r²SCAN+rVV10 gives N_i (q = 0) in Zr4Mo4CN7 [Pm] (32-site supercell, all Δμ = 0 relative to the elemental phases) a formation energy of 0.30 eV.

r2SCAN predicts that In_Rh (q = 0) in Zr2Rh2In [P4/mbm] (30-site supercell, all Δμ = 0 relative to the elemental phases) (remark: doubtful) has a formation energy of 1.33 eV.

vdW-DF-cx predicts that V_Ta (q = 0) in Ta2Sn3Se10 [P-1] (30-site supercell, all Δμ = 0 relative to the elemental phases) (remark: doubtful: it includes the strain energy of another functional's geometry) has a formation energy of 3.62 eV.

PBEsol predicts that a neutral S-on-Sb antisite (3-fold site) in a sheet of Sb2AsS2 (30-atom cell, from the pure elements) has a formation energy of 1.02 eV.

MACE-MPA-0 (machine-learned potential) gives Zn_Ta (q = 0) in TaMn4Zn [F-43m] (24-site supercell, all Δμ = 0 relative to the elemental phases) a formation energy of 1.83 eV.

SG4 gives Ta_Zr (q = 0) in Hf2Zr2TaSe10 [P-3m1] (45-site supercell, all Δμ = 0 relative to the elemental phases) (remark: doubtful: it includes the strain energy of another functional's geometry) a formation energy of 1.89 eV.

r2SCAN predicts that H_i (q = 0) in RbCd4P2As [R-3m] (32-site supercell, all Δμ = 0 relative to the elemental phases) has a formation energy of 0.88 eV.

r²SCAN+rVV10 predicts that a neutral vanadium-on-Mo antisite defect in V2MoCr [P4/mmm] (32-site supercell, all Δμ = 0 relative to the elemental phases) has a formation energy of 0.13 eV.

SG4 gives V_Sn (q = 0) (site 2 of 5) in Sn5Ge9 [Cm] (Ge-rich environment, 42 atoms per supercell) (remark: doubtful: it includes the strain energy of another functional's geometry) a formation energy of 2.34 eV.

r2SCAN predicts that V_Co (q = 0) in Ru6CoAg [P4/mmm] (32-site supercell, all Δμ = 0 relative to the elemental phases) has a formation energy of 2.76 eV.

GAM predicts that V_S (q = 0) in ordered Mg0.5Zn0.5S [P-4m2] (32-atom supercell at +1.5% equibiaxial strain parallel to (001), pure elements as reservoirs) (remark: doubtful) has a formation energy of 3.77 eV.

PET-OMat-S (machine-learned potential) gives V_Zn (q = 0) (site 4 of 4) in ordered Cd0.2Zn0.8Te [Cm] (30-site supercell, all Δμ = 0 relative to the elemental phases) a formation energy of 2.17 eV.

r²SCAN+rVV10 gives Vac_Te (q = 0) (site 7 of 8) in ordered VW0.5Mo0.5Te4 [P3m1] (48-site supercell, all Δμ = 0 relative to the elemental phases) a formation energy of 1.57 eV.

PBEsol gives Si_i (q = 0) in Y3AuAl3Si2 [P31m] (27-site supercell, all Δμ = 0 relative to the elemental phases) a formation energy of 2.93 eV.

PBEsol predicts that C_i (q = 0) in CeIrAlH2 [P63/mmc] (30-site supercell, all Δμ = 0 relative to the elemental phases) has a formation energy of 1.62 eV.

PBEsol predicts that V_Cs (q = 0) (4-fold site) in Cs4NiAs2 [R-3m] (28-site supercell, all Δμ = 0 relative to the elemental phases) has a formation energy of 1.45 eV.

MACE-MPA-0+D3(BJ) (machine-learned potential) gives V_Hf (q = 0) (site 1 of 3) in Hf3S2Se2Te2 [C2] (27-site supercell, all Δμ = 0 relative to the elemental phases) (remark: doubtful: the cell, or its vacuum, may be too small for this result) a formation energy of 5.28 eV.

PBEsol gives a neutral Al-on-Ru antisite in RuCoCu2Al6 [P3m1] (40-atom cell, from the pure elements) a formation energy of 1.54 eV.

r²SCAN+rVV10 gives Mg_Sn (q = 0) (site 1 of 2) in ordered Mg0.5Zn0.5SnO2 [Pm] (32-site supercell, all Δμ = 0 relative to the elemental phases) a formation energy of -2.37 eV.

r2SCAN predicts that V_Ti (q = 0) in TiMo2Al2 [P4/mbm] (30-site supercell, all Δμ = 0 relative to the elemental phases) has a formation energy of 3.38 eV.

PBEsol gives Sn_i (q = 0) in Mg2PbSnS4 [P2/m] (32-site supercell, all Δμ = 0 relative to the elemental phases) a formation energy of 2.84 eV.

PBEsol predicts that V_Ge (q = 0) (next to 2 Ge and 2 Si) in ordered Si0.5Ge0.5 [Imm2] (Ge-rich environment, 32 atoms per supercell) has a formation energy of 2.64 eV.

r²SCAN+rVV10 predicts that Ni_Co (q = 0) in RuCoNi2Al4 [P4/mmm] (32-site supercell, all Δμ = 0 relative to the elemental phases) (remark: doubtful: it includes the strain energy of another functional's geometry) has a formation energy of -0.06 eV.

WC predicts that V_Ga (q = 0) (next to 4 Fe and 6 Ga) in ZrFe5Ga7 [C2] (26-site supercell, all Δμ = 0 relative to the elemental phases) (remark: doubtful: it includes the strain energy of another functional's geometry) has a formation energy of 1.47 eV.